Computed values

1. ordered CdS0.25Se0.75 (Pm, monoclinic): PET-OMat-S (machine-learned potential) lowest q = 0 optical phonon frequency ν_opt (minus sign if imaginary) 35.33 cm⁻¹
2. Cu2BiAlOSe3 (P1, triclinic): r2SCAN volume per atom 20.5 Å³ per atom
3. ordered Ta0.5Nb2.5Si (P-4m2, tetragonal): r²SCAN+D3(BJ)-ATM+SOC DOS near E_F (about ±0.4 eV) 0.969 states/eV per atom, Nb3Si–Ta3Si mixing energy (Pm-3n endmembers as reference) 1.284 meV atom⁻¹
4. Au5Sn (C2, monoclinic): MACE-MPA-0 (machine-learned potential) enthalpy of formation -0.03 eV atom⁻¹; vs experiment: Au5Sn (ζ′, hcp, R32): formation enthalpy = -34.8 kJ/mol
5. TiCr2 (Fd-3m, cubic): revTPSS DOS near E_F (about ±0.2 eV) 0.535 states/eV per atom
6. SrCO3 (Imm2, orthorhombic), on the lattice of BaCO3: LDA theoretical E_g^dir 4.213 eV
7. YLu3Sb2Te2 (Cm): PBEsol v_L (polycrystal) 3.720 km s⁻¹, speed of sound (shear waves, polycrystal) 2.091 km s⁻¹, elastic-constant Debye temperature T_D 230.4 K
8. Na2BeGeSeS3 (P1): HSE06 (remark: doubtful: it includes the strain energy of another functional's geometry) Na2BeGeSe4–Na2BeGeS4 mixing energy (I-4 endmembers as reference) 1.45 meV atom⁻¹
9. CsAuZrF6 (C2, monoclinic): HSE06+BSE binding energy of the lowest zero-momentum exciton 3.199 eV
10. ordered In0.5Al0.5N (P3m1, trigonal): TPSS theoretical E_gap 0.90 eV; vs experiment: In0.5Al0.5N (alloy, wurtzite, P63mc): optical gap = 2.56 eV (film, sputtered on sapphire, degenerate n-type 10^20-10^21 cm-3, Burstein-Moss shifted)
11. Ti3Ag5 (Amm2, orthorhombic): SCAN+rVV10 enthalpy of formation 0.04 eV atom⁻¹
12. InGa3P2Sb2 (P3m1): r2SCAN density 5.053 g/cc, average nearest-neighbor distance ⟨d_NN⟩ 2.510 angstrom, a-axis lattice constant 4.168 angstrom, cell parameter along the c axis 13.75 angstrom, mean bond length between the Ga site and its 4 nearest neighbours 2.563 angstrom